Within ωB97X-D3(BJ), the gas-phase reaction MoCp2 + SiH(OSiH3)3 → MoH(Si(OSiH3)3)Cp2 (second reactant: a molecular model of a hydride; surface modeled: silica) is found to have a Hirshfeld charge on the Mo in the first reactant of 0.36 e, a H-Si distance (reacting bond in the second reactant) of 1.47 Å and a H-Si Mayer bond order (reacting bond in the second reactant) of 0.97.
A surface C atom (bonded to 3 H, and to C of the adsorbate; 0.1 Å below the adsorbate-free surface's top heavy atom) beside reacted COS (turned into C2H3OS (with CH3 from the slab, on Si)) on α-cristobalite SiO2(101) with 2.4 OSiMe3 and 2.4 OH per nm² (coverage 0.61 per nm²) was studied in r2SCAN ΔSCF on r2SCAN+rVV10 geometries (remark: its lab check passed, but had no case like this; one of several forms of this termination; other products may be lower), where its core-level C 1s binding energy (from the vacuum level of the adsorbate-free surface, calibrated to one measured line) equals 290.02 eV.
Within HSE06 on r2SCAN geometries, an O atom (bonded to 3 Ga; 3.18 Å from the defect) at an O vacancy (charge 0; the missing O was bonded to 3 Ga; nearest metals Ga at 1.4 Å, Ga at 1.7 Å, Ga at 2.1 Å, Ga at 3.1 Å and Ga at 3.6 Å) in In-Ga-O in the amorphous phase (In:Ga at. ratio 1:5) (remark: such values missed their lab check; a learned potential made the glass) is found to have a quadrupole coupling C_Q of ¹⁷O of 2.70 MHz.
Within rev-vdW-DF2//r2SCAN+rVV10, the reaction Hf(CO)2* + 4 F* → HfF4(CO)2(g) at the added Hf atom (originally bonded to 6 F) on HfF<sub>4</sub>(100) with one added HfF<sub>4</sub> unit (1.52 nm² supercell) (remark: not checked against measurements) is found to have a desorption energy of the etch product of 1.62 eV.
Within rev-vdW-DF2, the bond-breaking step H<sub>2</sub>O* → OH* + hydrogen adatom on molybdenum (321) with a preadsorbed N(CH<sub>3</sub>)<sub>2</sub> density of 3.6 nm⁻² (supercell area of 1.11 nm²) (remark: not checked against measurements) is found to have a reaction energy (each species adsorbed separately) of -1.82 eV.
A niobium–vacancy defect pair (Nb<sub>Hf</sub>–Va<sub>O</sub>) in monoclinic hafnium oxide (minimum-energy configuration at every charge state) was studied in DD-r2SCAN (remark: the supercell may bias an open shell's anisotropy; not checked against measurements), where its lowest principal value of the elastic dipole (positive if it expands the crystal) (charge -1, Fermi level at the valence band top) equals -1.5 eV, its middle principal value of the elastic dipole (positive if it expands the crystal) (charge -1, Fermi level at the valence band top) equals -0.5 eV and its highest principal value of the elastic dipole (positive if it expands the crystal) (charge -1, Fermi level at the valence band top) equals 4.7 eV.
Within rev-vdW-DF2, the reaction Ru(cymene)(chd)* → Ru(cymene)* + chd* on Ru(10-15) precovered with 5.9 NH per nm² (1.69 nm² cell, chd: 1,3-cyclohexadiene, cymene: p-cymene) (remark: this method missed its lab check on clean surfaces' barriers; the layer rearranges into a higher form than its reference, and a lower one may exist; an adsorbate's ring lies on the surface, and has nearly left its metal; an adsorbed state may be short-lived; the search may have missed a lower arrangement of the layer) is found to have an activation barrier from the adsorbed reactant of 0.20 eV.
Within r2SCAN, Ni-site Na in amorphous Ni<sub>50</sub>Zr<sub>50</sub> (averaged over sites) (remark: a learned potential made the glass) is found to have a Bader charge of Na of 0.66 e, a Bader volume of Na of 7.8 Å³, a magnetic moment of Na of 0 μB and a distance from Na to its nearest atom of 2.67 Å.
Within HISS, interstitial O in amorphous Ga-Zn oxide (Ga:Zn = 5:1) (at a site where it rests at charge 0 as a peroxide ion, with O bonded to Ga at 1.98 Å, Zn at 2.02 Å, and O bonded to Ga at 1.89 Å, Zn at 2.06 Å) (remark: a learned potential made the glass; not checked against measurements, and a related check on crystals missed; a single hole may be bound too weakly; one site in one model; includes a lasting rearrangement of the glass) is found to have an effective correlation energy U of -1.07 eV.
Ta in solid solution in orthorhombic TiSi (titanium monosilicide) in #62 (rich limits from the elemental reference phases or the onset of spontaneous vacancy formation, neglecting secondary compound phases) was studied in RPBE on r2SCAN geometries (remark: the same calculation in r2SCAN missed its lab check), where its equilibrium activation energy of diffusion by Ti vacancies, from its most stable site (Ti-rich) equals 6.77 eV and its equilibrium activation energy of diffusion by Ti vacancies, from its most stable site (Si-rich) equals 5.29 eV.
MgZnO<sub>2</sub> in space group Pmc2₁ with 3.12% Sn substitution on the Mg sublattice, 6.6×10²⁰ cm⁻³ (chemically ordered alloy, periodic neutral impurities, r2SCAN lattice of the undoped host, spin-orbit coupling neglected) was studied in r2SCAN (remark: not checked against measurements), where its band velocity relative to the undoped band's (corrected for the array's band folding, conduction band, at the level that one electron per dopant would reach) equals 0.91, its spectral weight kept by the unfolded band (conduction band, at the level that one electron per dopant would reach) equals 84 %, its share of the band on Sn (conduction band, at the level that one electron per dopant would reach) equals 3.3 % and its share of the band on the replaced atom before doping (conduction band, at the level that one electron per dopant would reach) equals 0.3 %.
A Ga atom (bonded to 4 O; 3.51 Å from the defect) at interstitial H (charge -1; as a hydroxyl; nearest metals Ga at 2.5 Å, Zn at 2.6 Å, Ga at 2.7 Å, Zn at 2.7 Å and Zn at 2.7 Å) in amorphous Ga-Zn oxide (Ga:Zn = 1:2) was studied in r2SCAN (remark: not checked against measurements; a learned potential made the glass; metals trap two of the electrons, and in HSE06 such forms are almost never as stable as charge +1; without the cell's charged background, about 0.2 eV higher per unit of positive charge; with the core hole its sign may differ), where its initial-state Ga 1s binding-energy shift (relative to its element's mean in the defect-free film) equals -0.46 eV and its initial-state Ga 1s binding-energy shift (relative to the same atom without the defect) equals 0.02 eV.
polar orthorhombic (Pca21) ZrO2 with Ca on 6.25% of the cation sites and Ta on 12.5% of the cation sites (stress-free, one quasi-random Zr26Ta4Ca2O64 cell) was studied in PBEsol (remark: not checked against measurements), where its Hill bulk modulus equals 199 GPa and its Hill shear modulus equals 95 GPa.
The etch step (*N)2(*NH)SiF + COF2(g) → (*N)2SiF2 + *NH(COF) (COF2 breaking the Si-N back bond (to *NH)) on amorphous Si<sub>3</sub>N<sub>4</sub> with surface concentrations [F] = 4.3 nm⁻² and [NH] = 4.3 nm⁻² (1.16 nm² slab cell, reaction at the Si with starting bonds of 1.59 Å to F and 1.69, 1.80 and 1.84 Å to N, of which the 1.69 Å one is cleaved) was studied in r2SCAN+rVV10 (remark: one patch of a glass that a learned potential made; one site of one small amorphous model; the surface is metastable, as it has a lower form), where its zero-point correction to the activation barrier (from the adsorbed state) equals 0.00 eV, its zero-point correction to the transition-state energy (relative to the separated reactants) equals 0.03 eV and its zero-point correction to the adsorption energy before reaction equals 0.03 eV.
Within r2SCAN+rVV10, a shorted capacitor of polar (Pca21) Hf0.5Zr0.5O2 (001) between W(110) electrodes (8 cation planes thick, ordered alloy, bcc W strained to fit the film, abrupt single-domain model, polarization counted from cubic fluorite, with Ru in place of the metal of the electrode's first plane at its top interface, polarized toward the top interface, planes counted from the interface that the polarization points away from) (remark: not checked against measurements; an electrode reconstructed) is found to have a density of states at the Fermi level in cation plane 7 of 0.0057 per eV per cation and a density of states at the Fermi level in cation plane 8 of 0.11 per eV per cation.
The reaction Sn(OiPr)3* + F* + iPrOH(g) → Sn(OiPr)4* + HF(g) at a top Sn atom (originally bonded to 5 O and 1 F) on fluorinated (110)-oriented rutile SnO<sub>2</sub> with a surface fluorine concentration of 9.3 atoms nm⁻² (1.29 nm² supercell) was studied in HSE06-D3(BJ)//r2SCAN+rVV10 (remark: not checked against measurements; a state may be metastable; crowded by its periodic images; sensitive to the slab's thickness), where its reaction energy of the ligand's uptake equals 0.61 eV.
Within r2SCAN+rVV10//rev-vdW-DF2, NiCl<sub>2</sub>* dissociation to NiCl* + Cl* over Si-precovered, Si-terminated NiSi<sub>2</sub>(111) (15.6 adatoms/nm²) (supercell area of 1.15 nm²) (remark: the same calculation in rev-vdW-DF2 missed its lab check on clean surfaces' barriers; an adsorbed state may be short-lived; it may split as it lands) is found to have an activation barrier from the adsorbed reactant of 0.04 eV.
Within r2SCAN, Zn in solid solution in hexagonal MoP (molybdenum phosphide) in #187 (rich limits from the elemental reference phases or the onset of spontaneous vacancy formation, neglecting secondary compound phases) (remark: this method missed its lab check) is found to have an equilibrium activation energy of diffusion by P vacancies, from its most stable site (Mo-rich) of 3.75 eV and an equilibrium activation energy of diffusion by P vacancies, from its most stable site (P-rich) of 5.98 eV.
An In atom (neighbours O at 2.12, 2.14, 2.18, 2.19, 2.44 and 2.59 Å; nearest metal Zn at 3.31 Å; 2.68 Å from the defect) at interstitial H (charge +1; as a hydroxyl; nearest metals In at 2.6 Å, In at 2.6 Å, In at 2.7 Å, In at 2.7 Å and In at 2.8 Å) in amorphous oxide with a metal composition of In:Ga:Zn = 5:1:3 was studied in LAK ΔSCF on r2SCAN geometries (remark: not checked against measurements; a learned potential made the glass; without the cell's charged background, about 0.2 eV higher per unit of positive charge), where its core-level In 3d binding-energy shift (relative to its element's mean in the defect-free film) equals 0.37 eV.
An O atom (bonded to 1 In and 2 Zn; 3.61 Å from the defect) at interstitial H (charge -1; as H on metal; nearest metals In at 1.8 Å, Zn at 2.5 Å, Zn at 2.6 Å, Zn at 2.7 Å and Zn at 3.2 Å) in In-Zn-O in the amorphous phase (In:Zn at. ratio 1:3) was studied in LAK on r2SCAN geometries (remark: such values missed their lab check; a learned potential made the glass; usually not the lowest form at this charge), where its quadrupole coupling C_Q of ¹⁷O equals 4.12 MHz.
the PH<sub>3</sub>/amorphous Al<sub>2</sub>O<sub>3</sub> adsorption system with a bare substrate (adsorbed without dissociation, 0.90/nm²) was studied in r2SCAN+rVV10 (remark: one small patch, and a learned potential made the glass), where its net Bader charge on the adsorbate equals 0.04 e and its vacuum level shift on adsorption equals -0.86 eV.
Within RPBE//rev-vdW-DF2, the NiSi(010) surface step SiCl<sub>3</sub>I(ad) → SiCl<sub>3</sub>(ad) + I(ad) (Ni/Si-terminated, cell edges b < a < c) (remark: not checked against measurements) is found to have a reaction energy (each species adsorbed separately) of -1.03 eV.
Within ωB97X-D3(BJ), gaseous NbCl5(py)⁻ (doublet, anion of: pentachloro(pyridine)niobium) is found to have a largest Cl-Nb-N angle of 180 degrees.
Within transition-state theory on rev-vdW-DF2//r2SCAN+rVV10, the reaction O-AlEt2* + H2O → O-AlEt(OH)* + C2H6 (co-reactant's ligand exchange; following O-H* + AlEt3 → O-AlEt2* + C2H6; the grafted Al is bonded to one O and one OH of the surface) on a-Ta<sub>2</sub>O<sub>5</sub> surface, OH coverage 4.7 nm⁻² (1.27 nm² supercell) (remark: r2SCAN+rVV10 missed its lab check on barriers; a lower path may exist; one patch of a glass that a learned potential made) is found to have a log10 of the rate constant of crossing the barrier in s⁻¹ (from the adsorbed state, 300 °C) of 5.6 and a log10 of the rate constant of crossing the barrier in s⁻¹ (from the adsorbed state, 400 °C) of 6.7.
A beryllium–magnesium defect pair (Be<sub>In</sub>–Mg<sub>In</sub>) in cubic indium phosphide in #216 (minimum-energy configuration at every charge state) was studied in HSE06, where its change in formation energy at a hydrostatic volume change of -1.5% (charge 0) equals -77 meV, its change in formation energy at a hydrostatic volume change of +1.5% (charge 0) equals 60 meV, its change in formation energy at -2% biaxial strain in the (001) plane in the most favourable orientation (charge 0) equals -254 meV, its change in formation energy at +2% biaxial strain in the (001) plane in the most favourable orientation (charge 0) equals 0 meV, its change in formation energy at -1% strain under uniaxial stress along [110] in the most favourable orientation (charge 0) equals -78 meV and its change in formation energy at +1% strain under uniaxial stress along [110] in the most favourable orientation (charge 0) equals -4 meV.
Within r2SCAN+rVV10//rev-vdW-DF2, the reaction Mo((CH3)3CN)2(NH)* → Mo((CH3)3CNH)((CH3)3CN)N* on Mo/N-terminated β-Mo2N(001) (remark: the same calculation in rev-vdW-DF2 missed its lab check) is found to have an activation barrier from the adsorbed reactant of 1.79 eV.
Within LAK on r2SCAN geometries, a Zn atom (bonded to 3 O at 1.89 to 1.93 Å) in amorphous In-Zn oxide (In:Zn = 1:5) (defect-free, quenched sample 6) (remark: such values missed their lab check; a learned potential made the glass) is found to have a quadrupole coupling C_Q of ⁶⁷Zn of 51.9 MHz.
Lanthanum-site titanium (Ti<sub>La</sub>) in hexagonal lanthanum oxide (charge 0, spin 1/2, about Cs symmetry, nucleus: La with 7 O at 2.34 to 2.77 Å, 3.44 Å from the atom with the most spin) was studied in r2SCAN on HSE06 geometries, where its net spin on the atom (in its Voronoi cell) equals 0.012 electrons.
Within r2SCAN on r2SCAN+rVV10 geometries, the adsorbed product of the step O-GaMe2* + N2O → O-GaMe(OMe)* + N2 (earlier: GaMe3 binds at O-H and loses Me as CH4) on hydroxylated β-Ga<sub>2</sub>O<sub>3</sub>(010) surface with 5.8 terminal and 5.8 bridging OH groups per nm² (adsorbed at a surface density of 0.73 × 10¹⁴ per cm²) (remark: the product may have lower forms) is found to have a shift of the vacuum level by the adsorbate (relative to the adsorbate-free surface) of -0.37 eV.
the product complex for the gas-phase ligand-exchange reaction RuHCl<sub>3</sub> + BH<sub>3</sub> → RuH<sub>2</sub>Cl<sub>2</sub> + BH<sub>2</sub>Cl (spin singlet) was studied in ωB97X-D3(BJ), where its Ru-Cl distance (bond that the reaction breaks) equals 2.52 Å, its Ru-Cl Mayer bond order (bond that the reaction breaks) equals 0.37, its B-H distance (bond that the reaction breaks) equals 2.32 Å, its B-H Mayer bond order (bond that the reaction breaks) equals 0.06, its Ru-H distance (bond that the reaction forms) equals 1.58 Å and its Ru-H Mayer bond order (bond that the reaction forms) equals 0.52.
the reaction Ni(tmeda)Cl* + AlH3Cl* → NiH(tmeda)Cl* + AlH2Cl* on Al-terminated Ni2Al3(10-11) (tmeda: tetramethylethylenediamine) was studied in harmonic transition-state theory on optB88-vdW//rev-vdW-DF2 (remark: the same calculation in rev-vdW-DF2 missed its lab check on barriers; the barrier may be far too high, as the path may not begin at the reactant's lowest pose; only an estimate, as no saddle converged), where its log10 of the forward rate constant in s⁻¹ (200 °C, per site at unit coverages) equals 7.5, its log10 of the forward rate constant in s⁻¹ (300 °C, per site at unit coverages) equals 8.5, its log10 of the forward rate constant in s⁻¹ (400 °C, per site at unit coverages) equals 9.2 and its log10 of the backward rate constant in s⁻¹ (300 °C, per site at unit coverages) equals 7.3.
Within HSE06-D3(BJ)//r2SCAN+rVV10, the reaction TiCl3* → TiCl2* + Cl* (further dissociation; following TiCl4 → TiCl3* + Cl*; the grafted Ti is bonded to two O of the surface) on bare (-111) surface of monoclinic ZrO<sub>2</sub> (1.33 nm² supercell) (remark: not checked against measurements) is found to have an activation barrier of 0.07 eV and a reverse barrier of 0.22 eV.